First-principles data

Crystal & Space group & Case & Method & Remark & Result \\
\hline
Ge(111), with one H on each top Ge atom & - & reaction Ge-H* + SiH3(NiPr2) → Ge-SiH3* + HNiPr2 (ligand exchange on a hydrogen-ended surface), 1.25 nm² cell & ωB97M-V//r2SCAN+rVV10 & not checked against measurements; a lower path may exist & E$_{a}$ from the adsorbed state 0.86 eV; transition-state energy relative to the separated reactants 0.31 eV; reverse activation energy from the adsorbed products 0.62 eV; overall energy barrier including desorption (largest rise from any state to a later one) 0.86 eV \\
amorphous multicomponent oxide with In, Ga and Zn cations in a mole ratio of 5:1:3 & - & O atom (neighbours Ga at 1.85 Å (which has 4 O), Zn at 2.04 Å (4 O), In at 2.11 Å (5 O), Zn at 2.26 Å (4 O); 3.52 Å from the defect) at an O vacancy (charge +2; the missing O was bonded to 1 In, 1 Ga and 1 Zn; nearest metals Ga at 1.8 Å, Zn at 2.1 Å, In at 2.4 Å, Zn at 3.3 Å and In at 3.4 Å) & r2SCAN with half a core hole & such values missed their lab check; a learned potential made the glass & O K-edge onset energy relative to that of the same atom in the defect-free cell 0.54 eV; defect-induced shift of the same atom's O K-edge absorption centroid -0.23 eV \\
single palladium adatom at an A-type step, with its square microfacet, on Ir(111) & - & - & transition-state theory on r2SCAN+rVV10 & this method missed its lab check on barriers & k$_{hop}$,down per path (T = 25 °C) 11000 s⁻¹; k$_{hop}$,down per path (T = 100 °C) 510000 s⁻¹; k$_{hop}$,down per path (T = 250 °C) 3.9e+07 s⁻¹; k$_{hop}$,down per path (T = 400 °C) 4.3e+08 s⁻¹ \\
bilayer of WSiGeN4 (N-Ge-N-W-N-Si-N from the bottom) on WSiGeN4 (N-Si-N-W-N-Ge-N from the bottom) sliding from AbBcBbA BcCaCcB to AbBcBbA CaAbAaC stacking & - & sites lettered from the bottom, anions in capitals & optB86b-vdW & not checked against measurements; this method probably binds layers somewhat too strongly & E$_{b}$ 26.11 meV/Å^2; sliding energy barrier 12.96 meV per unit cell; sliding barrier per area ΔE/A 1.711 meV/Å^2 \\
GaN(10-10), with one NH2 on each top Ga and one H on each top N, after replacing 6.1 NH2 per nm² by Br & - & reaction NH2(surface) + 1/2 Br2(g) → Br(surface) + 1/2 N2(g) + H2(g), 0.99 nm² cell & RPBE//r2SCAN+rVV10 & not checked against measurements & mean energy of reaction for building up this coverage from zero -0.44 eV \\
amorphous oxide of In and Zn in the atomic ratio 2:1 & - & O atom (bonded to 3 In; 3.25 Å from the defect) at an O vacancy (charge +2; the missing O was bonded to 1 In and 3 Zn; nearest metals Zn at 1.8 Å, Zn at 2.0 Å, In at 2.7 Å, Zn at 2.7 Å and In at 3.3 Å) & HSE06 on r2SCAN geometries & such values missed their lab check; a learned potential made the glass & nuclear quadrupole coupling constant C_Q of ¹⁷O -3.84 MHz \\
4H-SiC & - & ($\mathrm{Vac_{C}}$–$\mathrm{Ga_{Si}}$) defect complex, 4H polytype, charge 0, spin 1/2, on the hexagonal site of Si and the quasi-cubic site of C, about Cs symmetry & r2SCAN on HSE06 geometries & - & summed spin population Σρ(C) 0.26 electrons; summed spin population Σρ(Ga) 0.01 electrons; summed spin population Σρ(Si) 0.73 electrons \\
cubic SrTiO$_{3}$ (Pm-3m) with Ce/(Ce+Ti) = 6.25% (1.0×10²¹ cm⁻³) & - & periodic array of neutral dopants, at the undoped r2SCAN lattice, no spin-orbit coupling & LAK on r2SCAN geometries & the same calculation in HSE06 missed its lab check; forms that distort the whole host were lower & theoretical change in E$_{g}$ with doping (host-like valence edge to host-like conduction edge) 0.097 eV \\
ZrB$_{2}$ & P6/mmm, #191 & Sc diffusion by exchange with a vacancy, on Zr's site, paired with a vacancy of Zr, rich limits set by the pure elements or spontaneous vacancies, ignoring other compounds & PBEsol on r2SCAN geometries & the same calculation in r2SCAN missed its lab check; may not be converged with the cell's size; diffusion in real samples may be far faster & activation energy for diffusion including vacancy formation in the zirconium-rich limit 11.91 eV; activation energy for diffusion including vacancy formation in the boron-rich limit 8.67 eV \\
monoclinic ZrO2 & P21/c & Ge on Zr's site next to Ta on Zr's site, in its lowest form at each charge & DD-r2SCAN & not checked against measurements & lowest principal value of the force dipole tensor at defect charge q = -1, Fermi level at the top of the valence band (positive when it dilates the crystal) 1.8 eV; intermediate principal double-force moment of the defect (elastic dipole, positive = expansive), charge -1, Fermi level at the top of the valence band 3.4 eV; largest principal value of the elastic dipole tensor in charge state -1 with the Fermi level at the VBM (positive for lattice expansion) 9.9 eV \\
Si$_{0.5}$Ge$_{0.5}$(100)-(2×1) slab whose dimer atoms each carry one Cl & - & surface Si atom (bonded to 2 Si and Ge, and to O of the adsorbate; 3.4 Å below the adsorbate-free surface's top heavy atom) beside adsorbed atomic O, coverage 0.82 per nm² & HSE06 ΔSCF on r2SCAN+rVV10 geometries & one random arrangement of the alloy; a bond of the surface opens & Si 2p3/2 binding energy (referenced to the vacuum level of the adsorbate-free surface, calibrated to one measured line) 106.16 eV; Si 2p3/2 BE shift from the substrate signal 0.72 eV \\
SiHCl$_{3}$(ads) → SiCl$_{3}$(ads) + H(ads) over O-precovered (12.3 per nm²) Ru/Si-terminated RuSi(110) of the CsCl type & - & 0.97 nm² cell & rev-vdW-DF2 & the layer has a lower arrangement that the search missed; the barrier may be too high, as the path starts above the reactants' lowest state; the surface itself rearranges; counts from the reactant's rearranged layer; the top may be too high, as its layer is in a higher form than the reactant's; the search may have missed a lower arrangement of the layer; may include a further rebuilding of the surface & length of the breaking Si-H bond in the transition state 1.99 Å; transition-state imaginary-mode wavenumber with immobile slab atoms, sign dropped 188 cm-1; transition-state net Bader charge of the adsorbate -0.15 e; ΔZPE‡ (forward) -0.10 eV \\
Sb on Si's site near the interface of SiO2 on Si0.75Ge0.25(001) strained to Si & - & 1.7 Å into the amorphous SiO2 from interface 1, at a site bonded to 4 O & r2SCAN & one site in one model; one charge is only metastable; includes a wider rearrangement of the stack; the same calculation in HSE06 missed its lab check & ε(+1/0) − E$_{VBM}$, Si$_{0.75}$Ge$_{0.25}$ -0.22 eV \\
α-quartz SiO2(10-10) with 7.6 vicinal silanols per nm², after adsorbing 6.1 HF per nm² & - & reaction HF(g) → HF(surface, split or whole), 1.31 nm² cell & r2SCAN+rVV10 & not checked against measurements & mean energy of reaction for building up this coverage from zero -0.84 eV; mean differential reaction energy over the coverage step from 4.6 per nm² to this coverage -0.80 eV \\
TiN(111)/m-HfO$_{2}$(001)/TiN(111) stack & - & Ti atom (bonded to 4 N at 2.05 to 2.11 Å and 1 O at 2.23 Å; bonded to the added N; in the electrode's outer plane) at interstitial N (1.4 Å outside the electrode's outer plane) in a stack & PBEsol ΔSCF on r2SCAN geometries & atoms' shifts narrowly missed their lab check; one small model of the interface & Ti 2p chemical shift relative to the same atom in the absence of the defect 0.13 eV; Ti 2p core-level shift in the initial-state approximation, with respect to the same atom in the absence of the defect 0.13 eV; final-state (screening) contribution to the Ti 2p binding energy shift relative to the same atom in the defect-free structure 0.00 eV \\
InAl3As4 & P-43m & Ir on Al's site, an ordered alloy & r2SCAN with HSE06 band edges & - & zero-phonon line for electron capture in charge state +1 1.38 eV; reorganisation energy λ for electron capture by a centre of charge +1 0.13 eV; average phonon energy for electron capture in charge state +1 29 meV; lower limit of the Huang-Rhys parameter for electron capture at q = +1 4.4; classical nonradiative multiphonon (NMP) barrier for electron capture in charge state +1 3.02 eV; FWHM at 300 K of the luminescence from electron capture by a centre of charge +1 0.20 eV \\
bare, unpassivated (001) surface of the monoclinic polymorph of HfO$_{2}$ & - & C atom (bonded to 3 C, and to Hf of the surface) of intact adsorbed Ru(EtCp)2, coverage 0.95 per nm² & PBEsol ΔSCF on r2SCAN+rVV10 geometries & not checked against measurements; the surface is metastable, as it has a lower form; partly dissociated, with a bond stretched by over 18%; a bond of the surface opens; less sure, as electrons probably drifted into a level that the hole pulls down & core-level C 1s binding-energy shift (relative to C bonded to 3 C and Ru in gaseous Ru(EtCp)2) -0.18 eV \\
2H-WSe$_{2}$ & P6$_{3}$/mmc, #194 & $\mathrm{H_{i}}$, net spin 0 μB at charge +1 and 1 μB at charge 0 & DD-r2SCAN & such values missed their lab check & reorganisation energy λ for q = +1, starting at the q = 0 equilibrium geometry 0.34 eV; Huang–Rhys factor in charge state +1, starting from the geometry of charge state 0 20; effective harmonic phonon energy of the q = +1 potential energy curve in the +1/0 configuration coordinate diagram 17 meV; effective harmonic phonon energy of the q = 0 potential energy curve in the +1/0 configuration coordinate diagram 12 meV; photoluminescence linewidth at 0 K for recombination of a valence-band hole with the defect in charge state 0 0.17 eV \\
TiSi$_{2}$ & Cmcm, #63 & $\mathrm{Au_{Si}}$, the lowest of the inequivalent sites & optB86b-vdW on r2SCAN geometries & not checked against measurements & Au impurity formation energy, referenced to bulk Au and bulk Si 0.21 eV \\
V_O + 2H near the Al$_{2}$O$_{3}$/4H-SiC(0001) interface & - & 0.8 Å into the amorphous Al2O3 from interface 1, the Si face, (0001), of 4H-SiC against Al2O3 & HSE06 & one site in one model; the passivant doesn't stay bonded at the defect & net spin moment, q = +4 0.00 μB \\
amorphous multicomponent oxide with In, Ga and Zn cations in a mole ratio of 1:1:4 & - & O atom (bonded to 2 In, 1 Ga and 1 Zn; 3.96 Å from the defect) at an O vacancy holding one H (charge -1; as H on metal; the missing O was bonded to 1 In and 2 Zn; nearest metals Zn at 1.6 Å, Zn at 1.8 Å, In at 1.8 Å, In at 2.8 Å and Zn at 2.8 Å) & HSE06 on r2SCAN geometries & such values missed their lab check; a learned potential made the glass; metals trap two of the electrons, and in HSE06 such forms are almost never as stable as charge +1 & nuclear quadrupole coupling constant C_Q of ¹⁷O -2.36 MHz \\
Al3Sc & Pm-3m & interstitial O next to a vacancy of Al, in a hole beside the vacant site & r2SCAN & not checked against measurements & defect formation energy relative to the lowest-energy O site at the Al-rich limit where a native defect becomes spontaneous 1.51 eV; defect formation energy relative to the lowest-energy O site at the Sc-rich limit where a native defect becomes spontaneous 0.43 eV; formation energy relative to the most stable O site, at the midpoint of the chemical potential range 0.86 eV \\
amorphous multicomponent oxide with In, Ga and Zn cations in a mole ratio of 5:1:6 & - & Zn atom (bonded to 4 O; 2.78 Å from the defect) at an O vacancy with one H 2.5 Å away (charge -1; as H on metal; the missing O was bonded to 2 In and 2 Zn; the metals nearest to the vacant site are In at 1.6 Å, In at 1.9 Å, In at 2.5 Å, Zn at 2.5 Å and Zn at 2.8 Å) & HSE06 on r2SCAN geometries & such values missed their lab check; a learned potential made the glass; it may ionize in a larger cell; metals trap two of the electrons, and in HSE06 such forms are almost never as stable as charge +1; includes a lasting rearrangement of the glass & ⁶⁷Zn quadrupole coupling constant (C_Q) 29.3 MHz \\
clean Cu$_{2}$O(111) & - & C atom (in C4H10Al; bonded to 2 H, C and Al; one of 2 alike) of reacted AlEt3 (split into C4H10Al (on Cu and O) and C2H5O (with O from the slab, with no bond to the surface)), coverage 0.81 per nm² & r2SCAN ΔSCF on r2SCAN+rVV10 geometries & its lab check passed, but had no case like this; another termination may be more stable; the surface is metastable, as it has a lower form; other products may be lower & C 1s binding energy (referenced to the vacuum level of the adsorbate-free surface, calibrated to one measured line) 289.05 eV \\